First-principles data

DFT-r2SCAN gives Hf-site Li (Li$_{Hf}$) in monoclinic HfO$_{2}$ (P2$_{1}$/c) (charge -3) (remark: such values missed their lab check) an initial-state shift in O 1s core-electron binding energy (ΔCEBE) from its perfect-crystal value, for a single atom 2.6 Å from the defect center of -1.21 eV, an initial-state shift in O 1s core-electron binding energy (ΔCEBE) from its perfect-crystal value, for a single atom 3.6 Å from the defect center of -0.57 eV and an initial-state shift in O 1s core-electron binding energy (ΔCEBE) from its perfect-crystal value, for a single atom 3.7 Å from the defect center of -0.51 eV.